Calculated properties

cubic Y2O3, Fe substituting for Y (Fe_{Y}), in its lowest form at each charge by DFT (r2SCAN) (remark: the supercell may bias an open shell's anisotropy; not checked against measurements) → slope of the formation energy with tensile biaxial strain in the (001) plane (charge +1, Fermi level at the valence band top, minimum over orientations) 92 meV/%, slope of the formation energy with tensile biaxial strain in the (001) plane (charge +1, Fermi level at the valence band top, maximum over orientations) 166 meV/%, slope of the formation energy with tensile strain under uniaxial stress along [110] (charge +1, Fermi level at the valence band top, minimum over orientations) 19 meV/%, slope of the formation energy with tensile strain under uniaxial stress along [110] (charge +1, Fermi level at the valence band top, maximum over orientations) 114 meV/%
Al7ScN8 (space group Cm), Mn substituting for Al (Mn_{Al}), an ordered alloy, on the 2a site with 4 N neighbours at a mean 1.91 Å by hybrid DFT (HSE06) (remark: this method missed its lab check) → highest stable charge 2 e, lowest stable charge -1 e
the gas-phase protolysis Rh(CH3O)2Cl + CH3OH → Rh(CH3O)3 + HCl by PW6B95-D3(BJ)//ωB97X-D3(BJ) (remark: the same calculation in ωB97M-V missed its lab check on activation energies; the saddle lies below the separated products) → activation enthalpy at 298 K (from separated reactants, singlet path) 49.2 kJ/mol
reaction Rh(C2H4)2(acac)(g) + 7 NH3(g) → Rh(s) + 7 HCN(g) + 2 CO(g) + 29/2 H2(g), acac: acetylacetonate by ωB97M-V with measured sublimation enthalpies (remark: this method missed its lab check) → reaction enthalpy at 298 K 14.01 eV
acid hydrolysis with H3O⁺ of the Si–H bond of Si(SiH3)2F–H, a Si cluster model, in water, 3 further explicit waters, etchant at 1 mol/L, associative path by r2SCAN-D4/SMD//B3LYP-D4 (remark: this method missed its lab check; probably too high, as the hydronium must stay beside the bond) → Gibbs energy of the reactant complex relative to the separated reactants (25 °C) 36.9 kJ/mol, Gibbs energy of the intermediate relative to the separated reactants (adduct, 25 °C) 65.2 kJ/mol, Gibbs energy of the second transition state relative to the separated reactants (Si-H breaks and 2 H transfers, 25 °C) 87.7 kJ/mol, Gibbs energy of the product complex relative to the separated reactants (25 °C) -40.9 kJ/mol
Mn(CO)3 + NH2 dissociation channel of the isolated Mn(NH2)(CO)3 molecule by B2GP-PLYP-D3(BJ)//ωB97X-D3(BJ) (remark: not checked against measurements; the double hybrid and the other functionals disagree; spin-contaminated) → bond dissociation energy at 0 K 4.28 eV
CH3CH(CH2)CH3 adsorbed on Al-terminated γ-TiAl(110) precovered with 4.4 Al(CH3) per nm², 1.37 nm² cell by rev-vdW-DF2 → shortest bond from adsorbate C to surface Al 2.08 Å, C-C bond length within the adsorbate 1.53 Å
Mo5Si3 thermal ALD with alternating MoCl5 and Si3H8 pulses, MoCl5 first, on Si-terminated Mo5Si3(110), doses: 10 Pa for 2 s then 100 Pa for 10 s, with 5 s purges by a mean-field microkinetic model on optB88-vdW//rev-vdW-DF2 (worse than guessing on published processes) (remark: this model missed its lab check; some by-products' volatility is assumed; no growth of Mo5Si3, with solid MoCl2 favoured; that may be false, as this functional puts deposition too far uphill) → net Mo growth per cycle (100 °C) 0.00 atoms/nm², net Si growth per cycle (100 °C) 0.00 atoms/nm²